Computed values

## *CH2OH → *CHOH + *H over Ru(0001)
rev-vdW-DF2 results
stretched C-H bond length in the TS geometry (bond breaking): 1.58 Å
transition-state imaginary-mode wavenumber with immobile slab atoms, sign dropped: 808 cm-1
q_Bader(ads) at the TS: -0.35 e
E_ZPE(TS) − E_ZPE(IS): -0.12 eV

## the reaction CH3* → CH2* + H* on Si-terminated hexagonal MoSi2(10-11)
rev-vdW-DF2 results
stretched C-H bond length in the TS geometry (bond breaking): 1.72 Å
transition-state imaginary-mode wavenumber with immobile slab atoms, sign dropped: 880 cm-1
q_Bader(ads) at the TS: -1.03 e
E_ZPE(TS) − E_ZPE(IS): -0.15 eV

## the reaction CH3CCH* → CH3CC* + H* on Rh(111)
rev-vdW-DF2 results
stretched C-H bond length in the TS geometry (bond breaking): 1.60 Å
transition-state imaginary-mode wavenumber with immobile slab atoms, sign dropped: 881 cm-1
q_Bader(ads) at the TS: -0.37 e
E_ZPE(TS) − E_ZPE(IS): -0.16 eV

## reaction Ni(dmap)* → Ni(CH3N(CH3)CH2C(CH3)O)* + H* on Al/Ni-terminated NiAl(110), dmap: 1-dimethylamino-2-propoxide
rev-vdW-DF2 results
remark: the barrier may be too low, as DFT didn't follow the whole path
stretched C-H bond length in the TS geometry (bond breaking): 1.60 Å
transition-state imaginary-mode wavenumber with immobile slab atoms, sign dropped: 784 cm-1
q_Bader(ads) at the TS: -0.97 e
E_ZPE(TS) − E_ZPE(IS): -0.19 eV

## CH2NH2* → CHNH2* + H* on Ni/Si-terminated NiSi(111)
rev-vdW-DF2 results
stretched C-H bond length in the TS geometry (bond breaking): 1.94 Å
transition-state imaginary-mode wavenumber with immobile slab atoms, sign dropped: 192 cm-1
q_Bader(ads) at the TS: -0.80 e
E_ZPE(TS) − E_ZPE(IS): -0.19 eV

## elementary step cyclo[CCHCHCHCHCH]* ⟶ cyclo[CCCHCHCHCH]* + H* on the Ru/Si-terminated (110) facet of RuSi in the CsCl structure
rev-vdW-DF2 results
stretched C-H bond length in the TS geometry (bond breaking): 1.69 Å
transition-state imaginary-mode wavenumber with immobile slab atoms, sign dropped: 537 cm-1
q_Bader(ads) at the TS: -0.88 e
E_ZPE(TS) − E_ZPE(IS): -0.15 eV

## dissociation of adsorbed CH2C into adsorbed CHC and an adsorbed H atom on Al-terminated γ-TiAl(110)
rev-vdW-DF2 results
stretched C-H bond length in the TS geometry (bond breaking): 1.27 Å
transition-state imaginary-mode wavenumber with immobile slab atoms, sign dropped: 120 cm-1
q_Bader(ads) at the TS: -2.46 e
E_ZPE(TS) − E_ZPE(IS): -0.10 eV

## reaction Ir(MeCp)(chd)* → Ir(cyclo[C(CH2)CHCHCHCH])(chd)* + H* on Ir(111) precovered with 5.6 NH per nm², 1.61 nm² cell, chd: 1,3-cyclohexadiene
rev-vdW-DF2 results
remark: the layer has a lower arrangement that the search missed; the barrier may be too high, as the path starts above the reactants' lowest state; the search may have missed a lower arrangement of the layer
stretched C-H bond length in the TS geometry (bond breaking): 1.44 Å
transition-state imaginary-mode wavenumber with immobile slab atoms, sign dropped: 871 cm-1
q_Bader(ads) at the TS: -0.01 e
E_ZPE(TS) − E_ZPE(IS): -0.15 eV

## *CH3NC(CH3)NCH2 + *O → *CH3NC(CH3)NCH + *OH on Ni(111)
rev-vdW-DF2 results
stretched C-H bond length in the TS geometry (bond breaking): 1.40 Å
d(H–O) at the transition state for the incipient bond: 1.29 Å
transition-state imaginary-mode wavenumber with immobile slab atoms, sign dropped: 1549 cm-1
q_Bader(ads) at the TS: -1.19 e
E_ZPE(TS) − E_ZPE(IS): -0.16 eV

## the reaction CH3CN* → CH2CN* + H* on N/Ti-terminated TiN(100)
rev-vdW-DF2 results
stretched C-H bond length in the TS geometry (bond breaking): 1.53 Å
transition-state imaginary-mode wavenumber with immobile slab atoms, sign dropped: 1060 cm-1
q_Bader(ads) at the TS: -0.23 e
E_ZPE(TS) − E_ZPE(IS): -0.16 eV

## *CH3C(O)2CHC(C)O → *CH3C(O)2CC(C)O + *H over Mo(110)
rev-vdW-DF2 results
stretched C-H bond length in the TS geometry (bond breaking): 1.60 Å
transition-state imaginary-mode wavenumber with immobile slab atoms, sign dropped: 1197 cm-1
q_Bader(ads) at the TS: -3.10 e
E_ZPE(TS) − E_ZPE(IS): -0.19 eV

## dissociation of CH2CHCHC* into CHCHCHC* and H* on the Si-terminated TiSi(210) surface (lattice parameters b < c < a)
rev-vdW-DF2 results
stretched C-H bond length in the TS geometry (bond breaking): 1.45 Å
transition-state imaginary-mode wavenumber with immobile slab atoms, sign dropped: 796 cm-1
q_Bader(ads) at the TS: -2.21 e
E_ZPE(TS) − E_ZPE(IS): -0.12 eV

## CH3C(CH3)NCCHN* → CH3C(CH2)NCCHN* + H* on Co/Si-terminated CoSi(100)
rev-vdW-DF2 results
stretched C-H bond length in the TS geometry (bond breaking): 1.72 Å
transition-state imaginary-mode wavenumber with immobile slab atoms, sign dropped: 596 cm-1
q_Bader(ads) at the TS: -2.01 e
E_ZPE(TS) − E_ZPE(IS): -0.11 eV

## the reaction CHNH2* → CNH2* + H* on Cu(111)
rev-vdW-DF2 results
stretched C-H bond length in the TS geometry (bond breaking): 1.57 Å
transition-state imaginary-mode wavenumber with immobile slab atoms, sign dropped: 860 cm-1
q_Bader(ads) at the TS: -0.34 e
E_ZPE(TS) − E_ZPE(IS): -0.17 eV

## splitting of chemisorbed N(CH3)2 into adsorbed CH3NCH2 and a hydrogen adatom on Al-terminated Al3Ti(110)
rev-vdW-DF2 results
stretched C-H bond length in the TS geometry (bond breaking): 1.60 Å
transition-state imaginary-mode wavenumber with immobile slab atoms, sign dropped: 998 cm-1
q_Bader(ads) at the TS: -1.79 e
E_ZPE(TS) − E_ZPE(IS): -0.19 eV

## reaction cyclo[CH2CH2CH2CH2CH2]* → cyclo[CH2CH2CH2CH2CH]* + H* on Mo/N-terminated β-Mo2N(001)
rev-vdW-DF2 results
stretched C-H bond length in the TS geometry (bond breaking): 1.56 Å
transition-state imaginary-mode wavenumber with immobile slab atoms, sign dropped: 977 cm-1
q_Bader(ads) at the TS: -0.39 e
E_ZPE(TS) − E_ZPE(IS): -0.16 eV

## the reaction CH3CCCCH2* → CH2CCCCH2* + H* on Co/Si-terminated CoSi2(110)
rev-vdW-DF2 results
stretched C-H bond length in the TS geometry (bond breaking): 1.72 Å
transition-state imaginary-mode wavenumber with immobile slab atoms, sign dropped: 827 cm-1
q_Bader(ads) at the TS: -2.20 e
E_ZPE(TS) − E_ZPE(IS): -0.15 eV

## TaN(10-11) surface reaction CHCCH* → CHCC* + H* (ε phase, N-terminated slab)
rev-vdW-DF2 results
stretched C-H bond length in the TS geometry (bond breaking): 1.63 Å
transition-state imaginary-mode wavenumber with immobile slab atoms, sign dropped: 776 cm-1
q_Bader(ads) at the TS: -1.54 e
E_ZPE(TS) − E_ZPE(IS): -0.18 eV

## the reaction CH2NH* → CHNH* + H* on Si-terminated TaSi2(10-12)
rev-vdW-DF2 results
stretched C-H bond length in the TS geometry (bond breaking): 1.67 Å
transition-state imaginary-mode wavenumber with immobile slab atoms, sign dropped: 935 cm-1
q_Bader(ads) at the TS: -1.72 e
E_ZPE(TS) − E_ZPE(IS): -0.16 eV

## the reaction Ni(tmeda)Cl2* → Ni(CH3N(CH3)CH2CHN(CH3)CH3)Cl2* + H* on Ni-terminated δ-Ni2Si(100) (axes b < a < c), tmeda: tetramethylethylenediamine
rev-vdW-DF2 results
stretched C-H bond length in the TS geometry (bond breaking): 1.89 Å
transition-state imaginary-mode wavenumber with immobile slab atoms, sign dropped: 664 cm-1
q_Bader(ads) at the TS: -0.50 e
E_ZPE(TS) − E_ZPE(IS): -0.24 eV

## *Pt(CH3)2 + *O → *Pt(CH2)(CH3) + *OH on Pt(111)
rev-vdW-DF2 results
stretched C-H bond length in the TS geometry (bond breaking): 1.26 Å
d(H–O) at the transition state for the incipient bond: 1.50 Å
transition-state imaginary-mode wavenumber with immobile slab atoms, sign dropped: 847 cm-1
q_Bader(ads) at the TS: -0.43 e
E_ZPE(TS) − E_ZPE(IS): -0.16 eV

## reaction dmap* → CH3N(CH3)CHCH(CH3)O* + H* on Si-terminated NiSi2(111), dmap: 1-dimethylamino-2-propoxide
rev-vdW-DF2 results
remark: the barrier may be too low, as DFT didn't follow the whole path
stretched C-H bond length in the TS geometry (bond breaking): 2.03 Å
transition-state imaginary-mode wavenumber with immobile slab atoms, sign dropped: 48 cm-1
q_Bader(ads) at the TS: -0.87 e
E_ZPE(TS) − E_ZPE(IS): -0.19 eV

## the reaction Mo((CH3)3CN)2(N(CH3)2)2* → Mo((CH3)3CN)2(CH3NCH2)(N(CH3)2)* + H* on Si-terminated Mo3Si(110)
rev-vdW-DF2 results
stretched C-H bond length in the TS geometry (bond breaking): 1.57 Å
transition-state imaginary-mode wavenumber with immobile slab atoms, sign dropped: 884 cm-1
q_Bader(ads) at the TS: -1.60 e
E_ZPE(TS) − E_ZPE(IS): -0.16 eV

## the reaction CH3CC* → CH2CC* + H* on W(110)
rev-vdW-DF2 results
stretched C-H bond length in the TS geometry (bond breaking): 1.62 Å
transition-state imaginary-mode wavenumber with immobile slab atoms, sign dropped: 1013 cm-1
q_Bader(ads) at the TS: -1.54 e
E_ZPE(TS) − E_ZPE(IS): -0.16 eV